DFT results

Within rev-vdW-DF2//r2SCAN+rVV10, the reaction MoOCl4 → MoOCl4* (with its Mo=O added across a bond of the surface's Si, which opens) on OCH3-terminated α-cristobalite SiO2(101) (4.9 OCH3/nm²) (simulation cell cross-section 1.63 nm²) (remark: not checked against measurements) is found to have a ΔE, separated reactants → adsorbed products of 1.12 eV.
Within optB88-vdW//r2SCAN+rVV10, the reaction C2H5S* → C2H4 + SH* at a full inhibitor layer of diethyl disulfide (bound by Et2S2 → 2 C2H5S*; 2.8 per nm²) on TiN (100), bare (simulation cell cross-section 1.78 nm²) (remark: r2SCAN+rVV10 missed its lab check on layers' densities and losses) is found to have a reaction energy ΔE, products in the adsorbed state of 0.96 eV, a reaction energy including product desorption of 1.39 eV and a desorption energy of the gaseous by-product of 0.43 eV.
Within r2SCAN+rVV10, the reaction [C6H5S]* + Hf(NMe2)4 → NMe2* + [C6H5S]Hf(NMe2)3* (Hf(NMe2)4 = tetrakis(dimethylamido)hafnium) at a full inhibitor layer of benzenethiol (bound by PhSH → C6H5S* + ½ H2; 1.9 per nm²) on bare (0001) face of ruthenium (simulation cell cross-section 1.57 nm²) (remark: not checked against measurements) is found to have a ΔE, separated reactants → adsorbed products of -0.14 eV.
Within r2SCAN+rVV10, the reaction MoO2Cl2 → MoO2Cl* + Cl* at a full inhibitor layer of aniline (bound by aniline → C6H6N* + H*; 3.6 per nm²), less one molecule per cell, on clean CoSi2(111) whose top three atomic planes are Si, Co and Si, in that order (simulation cell cross-section 1.10 nm²) (remark: not checked against measurements) is found to have a ΔE, separated reactants → adsorbed products of -3.46 eV.
The reaction C4H11O3Si* + H2O → Si(nBu)(OH)3 + OH* at a full inhibitor layer of butyltrihydroxysilane (bound by Si(nBu)(OH)3 → SiC4H11O3* + ½ H2; 5.4 per nm²) on bare (111) face of copper (simulation cell cross-section 1.48 nm²) was studied in rev-vdW-DF2//r2SCAN+rVV10 (remark: r2SCAN+rVV10 missed its lab check on layers' densities and losses), where its ΔE, separated reactants → adsorbed products equals 0.41 eV, its reaction energy including product desorption, relative to the separated reactants equals 1.33 eV and its desorption energy of the gaseous by-product equals 0.92 eV.
Within rev-vdW-DF2//r2SCAN+rVV10, the reaction N-H* + Ir(MeCp)(chd) → N-Ir(chd)* + MeCpH (Ir(MeCp)(chd) = (1,3-cyclohexadiene)(methylcyclopentadienyl)iridium) on a-Si3N4 surface bearing 4.3 NH2 groups and 4.3 NH groups per nm² (simulation cell cross-section 1.16 nm²) (remark: not checked against measurements; includes a surface proton's move; its edge-sharing tetrahedra may be unusually reactive; one patch of a glass that a learned potential made; the slab has a lower form) is found to have a ΔE, separated reactants → adsorbed products of 0.26 eV, a reaction energy including product desorption, relative to the separated reactants of 0.74 eV and a desorption energy of the gaseous by-product of 0.48 eV.
The reaction Ru(dmbd)(CO)3 → C9H9O3Ru* + H* (by C-H scission; Ru(dmbd)(CO)3 = tricarbonyl(2,3-dimethylbutadiene)ruthenium) on TiC (100), bare (simulation cell cross-section 1.21 nm²) was studied in optB88-vdW//r2SCAN+rVV10 (remark: not checked against measurements), where its ΔE, separated reactants → adsorbed products, annealed surface equals -0.92 eV.
Within optB88-vdW//r2SCAN+rVV10, the reaction MoO2Cl2 → MoO2Cl* + Cl* at a full inhibitor layer of (dimethylamino)dimethyl(3,3,3-trifluoropropyl)silane (bound by SiMe2(C2H4CF3)(NMe2) → SiC7H15NF3* + ½ H2; 2.0 per nm²) on bare (110) face of molybdenum (simulation cell cross-section 1.54 nm²) (remark: not checked against measurements; other bonds change too; the inhibitors move aside, over an unknown barrier) is found to have a ΔE, separated reactants → adsorbed products of -4.63 eV.
Within optB88-vdW//r2SCAN+rVV10, the reaction [C6H5FN]* + MoCl5 → Cl* + [C6H5FN]MoCl4 at a full inhibitor layer of FC6H4NH2 (bound by FC6H4NH2 + OH* → C6H5NF* + H2O; 3.6 per nm²) on amorphous Al2O3 with 7.2 OH per nm² (1.11 nm² cell) (remark: not checked against measurements; in the adsorbed product the ligand only bridges to the surface; one patch of a glass that a learned potential made; the slab has a lower form) is found to have a ΔE, separated reactants → adsorbed products of 0.32 eV.
Within optB88-vdW//r2SCAN+rVV10, the reaction C5H7O2* + H2O → Hacac + OH* at a full inhibitor layer of acetylacetone (enol) (bound by Hacac → C5H7O2* + ½ H2; 2.4 per nm²) on bare (111) face of platinum (simulation cell cross-section 1.67 nm²) (remark: r2SCAN+rVV10 missed its lab check on layers' densities and losses; other bonds change too) is found to have a ΔE, separated reactants → adsorbed products of 0.18 eV, a reaction energy including product desorption, relative to the separated reactants of 1.07 eV and a desorption energy of the gaseous by-product of 0.90 eV.
Within r2SCAN+rVV10, the reaction [C4H7O]* + MoO2Cl2 → Cl* + [C4H7O]MoO2Cl* at a full inhibitor layer of butanal (bound by butanal → C4H7O* + ½ H2; 6.1 per nm²), less one molecule per cell, on bare (0001) face of cobalt (simulation cell cross-section 1.47 nm²) (remark: not checked against measurements; the reference layer relaxed to a lower form) is found to have a ΔE, separated reactants → adsorbed products of -1.14 eV.
The reaction [C3H3N2]H* + Hf(NMe2)4 → [C3H3N2]Hf(NMe2)3* + HNMe2 (Hf(NMe2)4 = tetrakis(dimethylamido)hafnium) at a full inhibitor layer of imidazole (bound by imidazole + OH* → C3H3N2* + H2O; 3.3 per nm²), less one molecule per cell, on amorphous HfO2 with 6.7 OH per nm² (1.19 nm² cell) was studied in rev-vdW-DF2//r2SCAN+rVV10 (remark: not checked against measurements; one patch of a glass that a learned potential made; other bonds change too), where its ΔE, separated reactants → adsorbed products equals -1.99 eV and its reaction energy including product desorption, relative to the separated reactants equals -1.61 eV.